DFT (r2SCAN) run on Ho5Si3B [P63/mcm] finished: volumetric mass density = 7.78 g/cm^3
DFT (r2SCAN) run on Mg16Al12S [R3m] finished: Fermi-level density of states = 0.34 per eV per atom
r2SCAN shifted to the HSE06 gap run on K2ZnF4 [I4/mmm] finished: long-wavelength limit of the optical refractive index n_∞ = 1.43, electronic dielectric constant = 2.05, refractive index at 589 nm = 1.44, Δn(λ → ∞) = 0.000, double refraction for 589 nm light = 0.000, Abbe coefficient = 99
DFT (r2SCAN) run on W5Ge3 [I4/mcm] finished: W 5d electron count per atom (filled states) = 5.1, occupied W 5d band centre relative to E_F = -3.43 eV, Ge 4s electron count per atom (filled states) = 1.2, occupied Ge 4s band centre relative to E_F = -10.81 eV, Ge 4p electron count per atom (filled states) = 2.9, occupied Ge 4p band centre relative to E_F = -5.28 eV
DFT (r2SCAN) run on SrAgAu2Al2 [P-3m1] finished: elastic constant C11 = 154 GPa, elastic constant C12 = 65.4 GPa, elastic constant C13 = 39.9 GPa, elastic constant C33 = 100 GPa, elastic constant C44 = 30.3 GPa, elastic constant C14 = 0.9 GPa
r2SCAN+rVV10 run on LaSbTe [P4/nmm] finished: volumetric mass density = 6.92 g/cm^3
DFT (r2SCAN) run on InHf2(PO4)3 [R-3c] finished: electron effective mass for density of states calculations = 8.5 m₀, N_c at 300 K = 6.2e+20 per cm³, energy of the next conduction band above the lowest one = 0.00 eV, effective hole mass = 11 m₀, density-of-states mass m_d* for holes = 13 m₀, effective DOS N_v (T = 300 K) = 1.2e+21 per cm³
DFT (r2SCAN) run on CdPd2PtO6 [Cmmm] finished: Cd 4d electron count per atom (filled states) = 9.9, occupied Cd 4d band centre relative to E_F = -7.51 eV, Pd 4d electron count per atom (filled states) = 8.0, occupied Pd 4d band centre relative to E_F = -4.43 eV, Pt 5d electron count per atom (filled states) = 8.1, occupied Pt 5d band centre relative to E_F = -3.22 eV
r2SCAN+rVV10 run on TlErTe2 [R-3m] finished: average Tl Bader charge = 0.50 e, average Er Bader charge = 1.78 e, average Te Bader charge = -1.14 e
DFT (r2SCAN) run on LaFe2SiN [Cmcm] finished: bulk modulus B = 130 GPa
DFT (r2SCAN) run on Sc2In [P-62m] finished: width of the hyperbolic frequency range = 0.10 eV, ⟨ε_2^inter⟩ (800–2500 nm) = 23
DFT (r2SCAN) run on La5Sn3As [P63/mcm] finished: La 5d electron count per atom (filled states) = 1.9, occupied La 5d band centre relative to E_F = -1.81 eV, La 4f electron count per atom (filled states) = 0.1, occupied La 4f band centre relative to E_F = -1.16 eV, Sn 5s electron count per atom (filled states) = 1.4, occupied Sn 5s band centre relative to E_F = -6.71 eV
DFT (r2SCAN) run on CaFe2Ga9 [P6/mmm] finished: net spin moment = 0.0 μB/atom
r2SCAN+U run on Li2CrVO4 [P2/m] finished: net spin moment = 0.1 μB/atom
DFT (r2SCAN) run on Y2RhAs2 [P63/mmc] finished: average Y Bader charge = 1.82 e, average Rh Bader charge = -0.91 e, average As Bader charge = -1.37 e
r2SCAN+rVV10 run on BaZnSe2 [Pnma] finished: m_e*[010] = 0.21 m₀, electron effective mass along the c axis = 1.1 m₀, m_e*[100] = 1.5 m₀
DFT (r2SCAN) run on rubidium tetraperoxotantalate [I-42m] finished: atomization energy per atom with SOC = 4.27 eV/atom
DFT (r2SCAN) run on vysotskite (palladium sulfide) finished: elastic constant C16 = -14.9 GPa
DFT (r2SCAN) run on Li3OsO4 [P2/c] finished: net spin moment = 0.0 μB/atom
DFT (r2SCAN) run on Sc6CoGa2 [P-62m] finished: G-modulus = 38.4 GPa, Young's modulus = 98.8 GPa, negative ratio of transverse to axial strain = 0.29, volumetric mass density = 4.24 g/cm^3, K = 76.5 GPa, A^U = 0.46
r2SCAN+rVV10 run on Cs3PdAu2Br9 [P-3m1] finished: Fermi-level density of states = 0.22 per eV per atom
r2SCAN+rVV10 run on SrGeSe2 [Pmc2_1] finished: bulk modulus B = 43 GPa
DFT (r2SCAN) run on Ba5Si2Te [I4/mcm] finished: J_s = 0.048 T, spin polarization at the Fermi level = 0.0 %
DFT (r2SCAN) run on HfFe6Ge6 [P6/mmm] finished: (ρλ)_max (worst transport axis) = 88.5 ×10⁻¹⁶ Ω m²